Relaxed structures from a DFT study of Sc substituting for Al at the coincidence interface of Al3Sc(111) with N-terminated wurtzite AlN(000-1)

They can include metastable forms and reference structures, such as a clean host or a free molecule. Learned potentials proposed many of the starting structures, and made any amorphous part.

A slab (Al132N52Sc28, net moment 5.8 μB), relaxed in r2SCAN with the first 42 atoms held:
212
Lattice="11.5584 0 0 -5.7792 10.0099 0 0 0 37.7" pbc="T T F"
N 8.093 0.797 13.529
N -0.288 1.554 13.53
Al 9.463 2.091 13.466
N 9.018 3.924 13.533
N 5.02 0.044 13.587
N 2.839 2.342 13.647
N 5.932 3.157 13.574
N 0.586 4.606 13.583
N 3.678 5.422 13.57
N 6.767 6.238 13.65
N -1.651 6.96 13.588
N 1.432 7.695 13.643
N 4.521 8.515 13.576
N -3.883 9.276 13.588
Al 3.24 0.523 14.183
Al 6.345 1.363 14.18
Al 1.031 2.829 14.208
Al 4.173 3.673 14.19
Al 7.252 4.425 14.202
Al -1.172 5.153 14.186
Al 1.919 5.875 14.188
Al 4.947 6.727 14.184
Al -3.413 7.491 14.183
Al -0.34 8.261 14.179
Al 2.761 9.023 14.195
Al 5.872 9.765 14.184
Al -2.12 7.066 16.731
Al -3.563 9.593 16.725
Al -0.656 9.577 16.728
Al 6.552 2.018 16.8
Al 0.74 2.106 16.828
Sc 3.612 2.074 16.824
Al 5.075 4.538 16.765
Al 7.989 4.525 16.83
Al -0.712 4.599 16.801
Al 2.209 4.629 16.763
Sc 6.587 7.032 16.822
Sc 0.801 7.121 16.827
Al 3.72 7.064 16.758
Al 2.271 9.589 16.826
Al 5.16 9.605 16.795
Sc 9.444 2.069 16.915
N 3.24 0.551 6.542
N 4.124 3.631 6.534
N 1.892 5.927 6.54
N 5.008 6.716 6.501
N -3.433 7.481 6.542
N -0.328 8.248 6.52
N 6.351 1.312 6.553
N 0.998 2.846 6.59
N 7.237 4.399 6.554
N -1.214 5.17 6.566
N 2.786 9.017 6.559
N 5.895 9.795 6.615
Al 5.07 0.016 6.835
N 9.461 2.089 6.814
Al 0.518 4.604 6.849
Al -1.601 6.952 6.842
Al 4.616 8.488 6.845
Al 8.087 0.833 6.873
Al -0.296 1.562 6.859
Al 2.733 2.362 6.863
Al 5.918 3.054 6.857
Al 9.06 3.909 6.875
Al 3.721 5.473 6.853
Al 6.728 6.217 6.851
Al 1.393 7.744 6.859
Al -3.929 9.295 6.878
N 4.981 0.037 8.81
Al 9.452 2.083 8.832
N 2.843 2.329 8.798
N 5.895 3.166 8.797
N 0.59 4.684 8.816
N 3.657 5.402 8.799
N 6.806 6.215 8.793
N -1.682 6.985 8.814
N 1.465 7.715 8.797
N 4.523 8.494 8.816
N -3.842 9.263 8.815
N 8.104 0.757 8.889
N 8.976 3.917 8.888
N -0.308 1.581 8.966
Al 6.319 1.326 9.183
Al 1.042 2.874 9.185
Al -1.202 5.192 9.195
Al 5 6.709 9.203
Al -0.334 8.254 9.205
Al 5.893 9.766 9.172
Al 3.244 0.541 9.295
Al 4.126 3.63 9.287
Al 7.218 4.434 9.29
Al 1.899 5.936 9.291
Al -3.424 7.479 9.295
Al 2.779 8.988 9.296
N 6.309 1.343 11.149
N 3.227 0.55 11.217
N 1.07 2.87 11.162
N 4.128 3.632 11.203
N 7.208 4.443 11.202
N -1.182 5.19 11.159
N 1.904 5.939 11.21
N 5.007 6.704 11.169
N -3.436 7.475 11.218
N -0.317 8.253 11.18
N 2.762 8.981 11.209
N 5.908 9.738 11.151
Al 8.073 0.78 11.544
Al -0.274 1.557 11.46
N 9.448 2.096 11.456
Al 5.015 0.04 11.64
Al 9.009 3.947 11.551
Al 0.578 4.636 11.643
Al -1.644 6.965 11.643
Al 4.556 8.501 11.639
Al 2.809 2.349 11.678
Al 5.908 3.13 11.656
Al 3.682 5.429 11.652
Al 6.768 6.224 11.681
Al 1.436 7.714 11.678
Al -3.891 9.273 11.657
Sc 0.806 0.428 19.224
Al 3.675 0.388 19.167
Sc 6.567 0.367 19.22
Al 9.471 0.384 19.203
Al -0.662 2.931 19.206
Al 2.208 2.933 19.171
Al 5.119 2.895 19.151
Al 7.977 2.896 19.206
Sc -2.148 5.418 19.222
Al 0.766 5.408 19.151
Sc 3.67 5.409 19.225
Al 6.543 5.38 19.172
Al -3.546 7.925 19.169
Al -0.684 7.911 19.166
Al 2.255 7.909 19.171
Al 5.121 7.923 19.151
Sc -2.107 8.745 21.546
Al -0.654 1.238 21.568
Al 2.225 1.241 21.559
Al 5.113 1.232 21.551
Al 8.006 1.232 21.564
Al -2.115 3.747 21.569
Al 3.667 3.746 21.56
Sc 6.548 3.732 21.557
Sc 0.783 3.751 21.553
Al -3.56 6.241 21.562
Al -0.671 6.244 21.552
Al 2.233 6.242 21.558
Al 5.117 6.239 21.565
Al -4.993 8.75 21.562
Al 0.784 8.74 21.553
Sc 3.678 8.739 21.552
Al 0.781 2.069 23.924
Sc 3.67 2.078 23.919
Al 6.563 2.076 23.926
Sc 9.452 2.071 23.935
Al -0.662 4.569 23.93
Al 2.229 4.577 23.93
Al 5.117 4.579 23.928
Al 8.003 4.571 23.927
Al -2.111 7.069 23.907
Sc 0.785 7.075 23.913
Al 3.68 7.069 23.917
Sc 6.564 7.074 23.945
Al -3.56 9.58 23.912
Al -0.66 9.581 23.909
Al 2.235 9.58 23.925
Al 5.121 9.583 23.924
Al 3.66 0.396 26.249
Sc 6.564 0.409 26.247
Al -0.67 7.907 26.249
Sc 0.779 0.406 26.297
Al 9.459 0.422 26.315
Al -0.677 2.901 26.314
Al 2.232 2.902 26.298
Al 5.131 2.933 26.286
Al 8.007 2.914 26.323
Sc -2.106 5.417 26.265
Al 0.784 5.428 26.3
Sc 3.679 5.415 26.306
Al 6.572 5.385 26.32
Al -3.543 7.912 26.3
Al 2.248 7.915 26.265
Al 5.12 7.92 26.312
Al 5.015 1.307 28.487
Al 0.783 8.624 28.479
Sc 0.796 3.743 28.634
Sc -2.056 8.782 28.628
Al 2.202 1.204 28.711
Al 8.125 1.313 28.669
Al -2.095 3.715 28.659
Al 3.671 3.78 28.73
Al -3.483 6.196 28.716
Al -0.674 6.226 28.704
Al 2.255 6.233 28.693
Al 5.119 6.224 28.699
Al -4.972 8.736 28.674
Sc 3.653 8.751 28.666
Sc 6.547 3.715 28.796
Al -0.673 1.251 28.868
Al 6.401 0.309 30.502
Sc 3.861 1.963 30.967
Sc 6.608 6.938 31.024
Al 3.731 7.015 31.024
Al -2.104 7.068 31.042
Sc 0.794 7.243 30.968
Al -3.618 9.527 31.044
Al 5.278 9.512 30.998
Al 0.899 1.959 31.104
Al 4.89 4.627 31.141
Sc -0.802 4.426 31.205
Al 2.184 4.601 31.155

A slab (Al132N52Sc28, net moment 7.2 μB), relaxed in r2SCAN with the first 42 atoms held:
212
Lattice="11.5584 0 0 -5.7792 10.0099 0 0 0 37.7" pbc="T T F"
N 8.093 0.797 13.529
N -0.288 1.554 13.53
Al 9.463 2.091 13.466
N 9.018 3.924 13.533
N 5.02 0.044 13.587
N 2.839 2.342 13.647
N 5.932 3.157 13.574
N 0.586 4.606 13.583
N 3.678 5.422 13.57
N 6.767 6.238 13.65
N -1.651 6.96 13.588
N 1.432 7.695 13.643
N 4.521 8.515 13.576
N -3.883 9.276 13.588
Al 3.24 0.523 14.183
Al 6.345 1.363 14.18
Al 1.031 2.829 14.208
Al 4.173 3.673 14.19
Al 7.252 4.425 14.202
Al -1.172 5.153 14.186
Al 1.919 5.875 14.188
Al 4.947 6.727 14.184
Al -3.413 7.491 14.183
Al -0.34 8.261 14.179
Al 2.761 9.023 14.195
Al 5.872 9.765 14.184
Al -2.12 7.066 16.731
Al -3.563 9.593 16.725
Al -0.656 9.577 16.728
Al 6.552 2.018 16.8
Al 0.74 2.106 16.828
Sc 3.612 2.074 16.824
Al 5.075 4.538 16.765
Al 7.989 4.525 16.83
Al -0.712 4.599 16.801
Al 2.209 4.629 16.763
Sc 6.587 7.032 16.822
Sc 0.801 7.121 16.827
Al 3.72 7.064 16.758
Al 2.271 9.589 16.826
Al 5.16 9.605 16.795
Sc 9.444 2.069 16.915
N 3.24 0.551 6.542
N 4.124 3.631 6.534
N 1.892 5.927 6.54
N 5.008 6.716 6.501
N -3.433 7.481 6.542
N -0.328 8.248 6.52
N 6.351 1.312 6.553
N 0.998 2.846 6.591
N 7.237 4.399 6.554
N -1.214 5.17 6.566
N 2.786 9.017 6.559
N 5.895 9.795 6.616
Al 5.07 0.016 6.836
N 9.461 2.09 6.814
Al 0.518 4.604 6.85
Al -1.601 6.952 6.843
Al 4.616 8.488 6.845
Al 8.087 0.833 6.873
Al -0.296 1.562 6.86
Al 2.733 2.362 6.864
Al 5.918 3.054 6.857
Al 9.06 3.909 6.875
Al 3.721 5.473 6.853
Al 6.728 6.217 6.851
Al 1.394 7.744 6.859
Al -3.929 9.295 6.878
N 4.981 0.037 8.81
Al 9.452 2.083 8.833
N 2.843 2.329 8.798
N 5.895 3.166 8.797
N 0.59 4.684 8.816
N 3.657 5.402 8.799
N 6.806 6.215 8.793
N -1.682 6.985 8.814
N 1.465 7.715 8.797
N 4.523 8.494 8.816
N -3.842 9.263 8.815
N 8.104 0.757 8.889
N 8.976 3.917 8.889
N -0.308 1.581 8.967
Al 6.319 1.326 9.183
Al 1.042 2.874 9.185
Al -1.202 5.192 9.195
Al 5 6.709 9.203
Al -0.334 8.254 9.205
Al 5.893 9.766 9.172
Al 3.244 0.541 9.296
Al 4.125 3.63 9.287
Al 7.218 4.434 9.29
Al 1.899 5.936 9.291
Al -3.424 7.479 9.295
Al 2.779 8.988 9.296
N 6.309 1.343 11.149
N 3.227 0.55 11.218
N 1.07 2.87 11.162
N 4.128 3.632 11.203
N 7.208 4.443 11.202
N -1.182 5.19 11.159
N 1.904 5.94 11.21
N 5.007 6.704 11.169
N -3.436 7.475 11.218
N -0.318 8.253 11.18
N 2.762 8.981 11.21
N 5.908 9.738 11.151
Al 8.073 0.78 11.544
Al -0.274 1.557 11.458
N 9.448 2.096 11.456
Al 5.014 0.041 11.64
Al 9.009 3.948 11.551
Al 0.578 4.636 11.643
Al -1.644 6.965 11.643
Al 4.556 8.501 11.639
Al 2.809 2.349 11.678
Al 5.908 3.131 11.657
Al 3.682 5.429 11.652
Al 6.768 6.224 11.681
Al 1.436 7.714 11.678
Al -3.891 9.273 11.657
Al 5.12 7.924 19.148
Sc 0.805 0.429 19.222
Al 3.675 0.388 19.168
Sc 6.567 0.367 19.218
Al 9.471 0.387 19.202
Al -0.662 2.932 19.207
Al 2.206 2.933 19.172
Al 5.12 2.895 19.152
Al 7.977 2.896 19.206
Sc -2.148 5.418 19.227
Al 0.766 5.408 19.152
Sc 3.67 5.409 19.224
Al 6.544 5.381 19.173
Al -3.546 7.926 19.169
Al -0.683 7.911 19.168
Al 2.255 7.909 19.169
Al 0.784 8.739 21.549
Sc 3.677 8.739 21.546
Al -0.655 1.239 21.569
Al 2.224 1.242 21.558
Al 5.114 1.232 21.551
Al 8.006 1.233 21.565
Al -2.114 3.746 21.575
Al 3.666 3.745 21.556
Sc 6.551 3.734 21.558
Sc 0.78 3.753 21.555
Al -3.559 6.24 21.567
Al -0.672 6.243 21.558
Al 2.233 6.241 21.556
Al 5.118 6.239 21.561
Al -4.994 8.747 21.557
Sc -2.107 8.743 21.552
Al 0.776 2.074 23.928
Sc 3.669 2.071 23.914
Al 6.565 2.084 23.93
Sc 9.45 2.076 23.945
Al -0.666 4.572 23.947
Al 2.235 4.58 23.916
Al 5.11 4.582 23.913
Al 8.007 4.572 23.945
Al -2.11 7.072 23.929
Sc 0.781 7.076 23.911
Al 3.678 7.07 23.908
Sc 6.566 7.074 23.937
Al -3.557 9.577 23.911
Al -0.666 9.578 23.913
Al 2.228 9.581 23.913
Al 5.121 9.582 23.911
Sc 6.558 0.413 26.231
Al 2.241 7.913 26.247
Sc 0.777 0.39 26.271
Al 3.656 0.373 26.267
Al 9.455 0.402 26.28
Al 2.232 2.896 26.283
Al 5.123 2.923 26.267
Sc -2.093 5.404 26.311
Al 0.794 5.419 26.276
Sc 3.679 5.417 26.29
Al 6.574 5.377 26.301
Al -3.529 7.909 26.32
Al -0.675 7.914 26.285
Al 5.129 7.91 26.287
Al -0.7 2.897 26.38
Al 8.03 2.917 26.389
Al 4.96 1.304 28.476
Al 0.806 8.7 28.495
Al 8.079 1.301 28.614
Sc 0.86 3.771 28.606
Al -3.558 6.218 28.642
Sc 3.668 8.75 28.604
Al -0.675 1.227 28.714
Al 2.183 1.219 28.677
Sc 6.47 3.693 28.748
Al 3.666 3.805 28.684
Al -0.583 6.245 28.653
Al 5.122 6.245 28.687
Al 2.273 6.285 28.678
Al -4.974 8.758 28.673
Sc -2.058 8.773 28.79
Sc -2.079 3.736 29.408
Al 6.338 0.41 30.515
Sc 3.735 2.054 30.948
Al -2.024 6.581 30.91
Al 5.205 9.535 30.942
Al 0.647 2.128 30.984
Sc 6.677 7.008 31
Al 3.784 7.074 31.006
Sc 0.86 7.355 30.957
Al 2.346 4.704 31.121
Al 4.982 4.672 31.121
Al -3.747 9.724 31.142
Al -0.228 4.71 31.351

A slab (Al132N52Sc28, net moment 6.4 μB), relaxed in r2SCAN with the first 42 atoms held:
212
Lattice="11.5584 0 0 -5.7792 10.0099 0 0 0 37.7" pbc="T T F"
N 8.093 0.797 13.529
N -0.288 1.554 13.53
Al 9.463 2.091 13.466
N 9.018 3.924 13.533
N 5.02 0.044 13.587
N 2.839 2.342 13.647
N 5.932 3.157 13.574
N 0.586 4.606 13.583
N 3.678 5.422 13.57
N 6.767 6.238 13.65
N -1.651 6.96 13.588
N 1.432 7.695 13.643
N 4.521 8.515 13.576
N -3.883 9.276 13.588
Al 3.24 0.523 14.183
Al 6.345 1.363 14.18
Al 1.031 2.829 14.208
Al 4.173 3.673 14.19
Al 7.252 4.425 14.202
Al -1.172 5.153 14.186
Al 1.919 5.875 14.188
Al 4.947 6.727 14.184
Al -3.413 7.491 14.183
Al -0.34 8.261 14.179
Al 2.761 9.023 14.195
Al 5.872 9.765 14.184
Al -2.12 7.066 16.731
Al -3.563 9.593 16.725
Al -0.656 9.577 16.728
Al 6.552 2.018 16.8
Al 0.74 2.106 16.828
Sc 3.612 2.074 16.824
Al 5.075 4.538 16.765
Al 7.989 4.525 16.83
Al -0.712 4.599 16.801
Al 2.209 4.629 16.763
Sc 6.587 7.032 16.822
Sc 0.801 7.121 16.827
Al 3.72 7.064 16.758
Al 2.271 9.589 16.826
Al 5.16 9.605 16.795
Sc 9.444 2.069 16.915
N 3.24 0.551 6.542
N 4.124 3.631 6.534
N 1.892 5.927 6.54
N 5.008 6.716 6.501
N -3.433 7.481 6.542
N -0.328 8.248 6.52
N 6.351 1.312 6.553
N 0.997 2.846 6.591
N 7.237 4.399 6.554
N -1.214 5.17 6.566
N 2.786 9.017 6.56
N 5.895 9.795 6.617
Al 5.07 0.016 6.836
N 9.461 2.089 6.814
Al 0.519 4.604 6.85
Al -1.601 6.952 6.843
Al 4.616 8.488 6.845
Al 8.087 0.833 6.874
Al -0.296 1.562 6.86
Al 2.733 2.363 6.863
Al 5.917 3.053 6.857
Al 9.06 3.909 6.875
Al 3.72 5.473 6.853
Al 6.728 6.217 6.851
Al 1.393 7.744 6.859
Al -3.929 9.295 6.878
N 4.982 0.037 8.81
Al 9.452 2.083 8.833
N 2.843 2.329 8.798
N 5.895 3.166 8.797
N 0.59 4.684 8.816
N 3.657 5.402 8.799
N 6.806 6.215 8.793
N -1.682 6.985 8.814
N 1.465 7.715 8.797
N 4.523 8.494 8.816
N -3.842 9.263 8.815
N 8.104 0.757 8.889
N 8.976 3.917 8.889
N -0.308 1.581 8.967
Al 6.318 1.326 9.183
Al 1.042 2.874 9.185
Al -1.202 5.192 9.196
Al 5 6.709 9.203
Al -0.334 8.254 9.206
Al 5.893 9.766 9.171
Al 3.244 0.541 9.296
Al 4.125 3.63 9.288
Al 7.218 4.434 9.29
Al 1.899 5.936 9.291
Al -3.424 7.479 9.295
Al 2.779 8.988 9.296
N 6.309 1.343 11.149
N 3.227 0.55 11.217
N 1.07 2.87 11.162
N 4.128 3.632 11.204
N 7.208 4.443 11.202
N -1.182 5.19 11.159
N 1.904 5.939 11.21
N 5.007 6.704 11.169
N -3.436 7.474 11.218
N -0.318 8.253 11.18
N 2.762 8.981 11.209
N 5.908 9.738 11.151
Al 8.073 0.78 11.543
Al -0.274 1.557 11.458
N 9.448 2.096 11.456
Al 5.014 0.04 11.64
Al 9.009 3.948 11.551
Al 0.578 4.636 11.643
Al -1.644 6.965 11.643
Al 4.556 8.501 11.639
Al 2.809 2.349 11.678
Al 5.908 3.131 11.657
Al 3.682 5.429 11.652
Al 6.768 6.224 11.681
Al 1.436 7.714 11.679
Al -3.891 9.273 11.656
Al 5.12 2.895 19.149
Sc 0.805 0.429 19.227
Al 3.675 0.388 19.168
Sc 6.567 0.367 19.217
Al 9.471 0.384 19.205
Al -0.663 2.931 19.207
Al 2.205 2.935 19.171
Al 7.979 2.895 19.204
Sc -2.148 5.419 19.221
Al 0.766 5.408 19.152
Sc 3.67 5.41 19.225
Al 6.543 5.382 19.171
Al -3.547 7.926 19.17
Al -0.683 7.912 19.168
Al 2.256 7.91 19.172
Al 5.121 7.924 19.153
Al 5.114 1.232 21.547
Sc 6.547 3.733 21.548
Al -0.654 1.238 21.575
Al 2.222 1.242 21.564
Al 8.007 1.232 21.563
Al -2.116 3.745 21.564
Al 3.667 3.744 21.557
Sc 0.781 3.75 21.552
Al -3.563 6.242 21.56
Al -0.671 6.245 21.55
Al 2.236 6.242 21.557
Al 5.117 6.241 21.566
Sc -2.109 8.747 21.553
Al 0.785 8.74 21.551
Sc 3.679 8.741 21.561
Al -4.995 8.751 21.569
Al 0.78 2.069 23.938
Sc 3.675 2.069 23.915
Al 6.564 2.079 23.922
Sc 9.45 2.072 23.941
Al -0.665 4.569 23.919
Al 2.243 4.58 23.911
Al 5.113 4.58 23.913
Al 8 4.573 23.913
Al -2.115 7.08 23.91
Sc 0.784 7.081 23.907
Al 3.681 7.068 23.921
Sc 6.561 7.08 23.948
Al -3.559 9.582 23.926
Al -0.666 9.58 23.912
Al 2.236 9.581 23.929
Al 5.118 9.585 23.95
Sc 6.56 0.407 26.229
Sc -2.114 5.416 26.237
Al 0.798 5.416 26.241
Sc 0.789 0.407 26.319
Al 3.667 0.375 26.29
Al 2.261 2.887 26.27
Al 5.136 2.92 26.276
Al 7.999 2.91 26.304
Sc 3.688 5.405 26.3
Al 6.563 5.383 26.295
Al -3.543 7.92 26.329
Al -0.682 7.917 26.26
Al 2.251 7.921 26.274
Al 5.12 7.924 26.339
Al 9.466 0.443 26.399
Al -0.689 2.886 26.357
Al 5.066 1.263 28.518
Sc 0.898 3.783 28.54
Al 0.775 8.613 28.482
Al 8.041 1.275 28.648
Al -3.561 6.223 28.606
Al -0.612 6.231 28.565
Al 2.221 1.225 28.73
Al 3.724 3.743 28.715
Sc 6.559 3.726 28.736
Al -2.09 3.828 28.678
Al 2.282 6.221 28.669
Al 5.129 6.213 28.718
Sc 3.612 8.721 28.745
Al -5.006 8.755 28.727
Sc -2.054 8.725 28.784
Sc -0.698 1.376 29.157
Al 6.389 0.178 30.558
Al -2.084 6.436 30.849
Al -0.446 4.317 30.945
Sc 0.756 7.074 30.923
Sc 3.913 1.933 30.997
Sc 6.672 6.91 31.04
Al 2.313 4.526 31.135
Al 5 4.589 31.087
Al 3.714 6.915 31.086
Al 5.177 9.354 31.109
Al -3.749 9.616 31.098
Al 1.055 2.077 31.293

A slab (Al132N52Sc28, net moment 6.4 μB), relaxed in r2SCAN with the first 42 atoms held:
212
Lattice="11.5584 0 0 -5.7792 10.0099 0 0 0 37.7" pbc="T T F"
N 8.093 0.797 13.529
N -0.288 1.554 13.53
Al 9.463 2.091 13.466
N 9.018 3.924 13.533
N 5.02 0.044 13.587
N 2.839 2.342 13.647
N 5.932 3.157 13.574
N 0.586 4.606 13.583
N 3.678 5.422 13.57
N 6.767 6.238 13.65
N -1.651 6.96 13.588
N 1.432 7.695 13.643
N 4.521 8.515 13.576
N -3.883 9.276 13.588
Al 3.24 0.523 14.183
Al 6.345 1.363 14.18
Al 1.031 2.829 14.208
Al 4.173 3.673 14.19
Al 7.252 4.425 14.202
Al -1.172 5.153 14.186
Al 1.919 5.875 14.188
Al 4.947 6.727 14.184
Al -3.413 7.491 14.183
Al -0.34 8.261 14.179
Al 2.761 9.023 14.195
Al 5.872 9.765 14.184
Al -2.12 7.066 16.731
Al -3.563 9.593 16.725
Al -0.656 9.577 16.728
Al 6.552 2.018 16.8
Al 0.74 2.106 16.828
Sc 3.612 2.074 16.824
Al 5.075 4.538 16.765
Al 7.989 4.525 16.83
Al -0.712 4.599 16.801
Al 2.209 4.629 16.763
Sc 6.587 7.032 16.822
Sc 0.801 7.121 16.827
Al 3.72 7.064 16.758
Al 2.271 9.589 16.826
Al 5.16 9.605 16.795
Sc 9.444 2.069 16.915
N 3.24 0.551 6.541
N 4.124 3.631 6.534
N 1.892 5.927 6.54
N 5.008 6.716 6.501
N -3.433 7.481 6.542
N -0.328 8.249 6.52
N 6.351 1.312 6.552
N 0.998 2.846 6.588
N 7.237 4.399 6.554
N -1.213 5.17 6.565
N 2.786 9.017 6.559
N 5.895 9.795 6.614
Al 5.07 0.016 6.835
N 9.462 2.09 6.813
Al 0.519 4.604 6.849
Al -1.601 6.952 6.842
Al 4.616 8.488 6.845
Al 8.087 0.833 6.872
Al -0.296 1.562 6.858
Al 2.733 2.363 6.863
Al 5.918 3.054 6.857
Al 9.06 3.909 6.875
Al 3.721 5.473 6.853
Al 6.728 6.217 6.851
Al 1.394 7.744 6.859
Al -3.929 9.295 6.877
N 4.981 0.037 8.81
Al 9.452 2.083 8.831
N 2.842 2.329 8.798
N 5.895 3.166 8.797
N 0.59 4.684 8.815
N 3.657 5.402 8.799
N 6.806 6.215 8.793
N -1.682 6.985 8.814
N 1.465 7.715 8.797
N 4.523 8.494 8.816
N -3.842 9.263 8.815
N 8.104 0.757 8.888
N 8.976 3.917 8.888
N -0.307 1.581 8.964
Al 6.319 1.326 9.183
Al 1.042 2.874 9.186
Al -1.202 5.192 9.195
Al 5 6.709 9.203
Al -0.334 8.254 9.205
Al 5.893 9.767 9.172
Al 3.244 0.542 9.295
Al 4.125 3.63 9.287
Al 7.218 4.434 9.29
Al 1.899 5.936 9.291
Al -3.424 7.479 9.295
Al 2.779 8.988 9.295
N 6.309 1.343 11.149
N 3.227 0.55 11.217
N 1.07 2.87 11.162
N 4.128 3.632 11.203
N 7.208 4.443 11.202
N -1.182 5.19 11.159
N 1.904 5.939 11.21
N 5.007 6.704 11.169
N -3.436 7.475 11.218
N -0.318 8.253 11.18
N 2.762 8.982 11.209
N 5.908 9.738 11.151
Al 8.073 0.78 11.544
Al -0.274 1.557 11.46
N 9.448 2.096 11.456
Al 5.014 0.041 11.64
Al 9.009 3.947 11.551
Al 0.577 4.636 11.643
Al -1.644 6.965 11.643
Al 4.556 8.501 11.639
Al 2.809 2.349 11.678
Al 5.908 3.131 11.656
Al 3.682 5.429 11.652
Al 6.768 6.224 11.681
Al 1.435 7.714 11.678
Al -3.891 9.273 11.656
Al 0.766 5.407 19.149
Al 5.121 7.924 19.149
Sc 0.805 0.429 19.222
Al 3.676 0.387 19.166
Sc 6.567 0.368 19.222
Al 9.47 0.385 19.204
Al -0.663 2.931 19.206
Al 2.207 2.934 19.17
Al 5.12 2.894 19.152
Al 7.976 2.896 19.206
Sc -2.147 5.418 19.224
Sc 3.67 5.409 19.223
Al 6.544 5.38 19.172
Al -3.548 7.925 19.168
Al -0.684 7.912 19.166
Al 2.256 7.91 19.169
Sc 0.781 3.753 21.548
Sc -2.108 8.743 21.542
Al -0.657 1.24 21.57
Al 2.225 1.242 21.556
Al 5.117 1.23 21.555
Al 8.004 1.232 21.573
Al -2.116 3.746 21.576
Al 3.667 3.744 21.556
Sc 6.549 3.734 21.558
Al -3.557 6.238 21.562
Al -0.671 6.244 21.552
Al 2.232 6.243 21.554
Al 5.117 6.238 21.558
Al 0.784 8.745 21.557
Sc 3.677 8.74 21.552
Al -4.994 8.752 21.557
Al 0.778 2.072 23.916
Sc 3.673 2.079 23.914
Al 6.565 2.077 23.945
Al -0.667 4.571 23.93
Al 2.23 4.577 23.915
Al 5.119 4.572 23.928
Al 8.003 4.563 23.944
Al -2.108 7.067 23.912
Sc 0.787 7.075 23.904
Al 3.676 7.071 23.916
Sc 6.562 7.073 23.922
Al -3.554 9.582 23.905
Al -0.657 9.584 23.914
Al 2.228 9.584 23.936
Al 5.113 9.583 23.926
Sc 9.448 2.07 23.951
Sc 0.785 0.403 26.268
Al 3.679 0.417 26.256
Sc 6.569 0.414 26.299
Al -0.677 2.901 26.308
Al 2.221 2.907 26.272
Al 5.126 2.914 26.295
Sc -2.101 5.402 26.299
Al 0.785 5.412 26.27
Sc 3.68 5.411 26.285
Al 6.576 5.397 26.3
Al -3.548 7.905 26.265
Al -0.648 7.915 26.251
Al 2.233 7.914 26.265
Al 5.13 7.912 26.278
Al 9.441 0.433 26.369
Al 8.014 2.889 26.4
Sc -2.117 8.75 28.535
Al 5.106 1.254 28.63
Sc 0.769 3.746 28.586
Al -0.641 6.263 28.644
Al 0.786 8.74 28.59
Sc 3.692 8.692 28.61
Al 2.197 1.232 28.674
Al 10.835 1.244 28.744
Al 3.65 3.786 28.682
Sc 6.512 3.781 28.725
Al -3.485 6.223 28.705
Al 2.254 6.223 28.666
Al 5.136 6.24 28.672
Al -4.956 8.771 28.654
Al 9.41 3.661 28.832
Sc 7.869 1.091 29.658
Al 5.232 9.601 30.934
Al 0.851 2.042 31.006
Sc 3.772 2.109 30.973
Al -0.527 4.756 30.975
Sc 6.649 7.048 30.989
Al 3.782 7.074 31.012
Al -1.973 7.163 31.031
Sc 0.881 7.227 30.961
Al -0.658 9.611 30.977
Al 2.218 4.594 31.129
Al 4.951 4.701 31.087
Al -3.521 9.638 31.082
